Computed values

| compound | system | theory | remark | result |
|---|---|---|---|---|
| unterminated 4H-SiC(11-20) surface | Si atom (in C4H12NSi; bonded to 2 C and N, and to C of the surface) of reacted SiMe3(NMe2) (split into C4H12NSi (on C and Si) and CH3 (on Si)), 0.93 nm⁻² coverage | r²SCAN ΔSCF on r²SCAN+rVV10 geometries | its lab check passed, but had no case like this; other products may be lower | core-level Si 2p3/2 binding energy (from the vacuum level of the adsorbate-free surface, calibrated to one measured line) 106.82 eV; core-level Si 2p3/2 binding-energy shift (relative to the substrate's own line) 1.28 eV; initial-state part of the Si 2p3/2 shift (relative to the substrate's own line) 0.72 eV; final-state (screening) part of the Si 2p3/2 shift (relative to the substrate's own line) 0.56 eV |
| (001)-oriented fluorinated monoclinic HfO2 with 7.6 bridging F per nm² | recoil ejection of O from the surface, kick 25° from the outward normal at a random open azimuth to the O atom with 2 O-Hf bonds to the surface, 0.21 Å below the highest atom, 1.06 nm² cell at 0 K | r²SCAN molecular dynamics | not checked against measurements | outward kinetic energy left to the O once it has escaped (estimated after a recoil of 13.11 eV) 0.22 eV; outward kinetic energy left to the O once it has escaped (estimated after a recoil of 13.9 eV) 0.90 eV; outward kinetic energy left to the O once it has escaped (estimated after a recoil of 15.45 eV) 2.15 eV |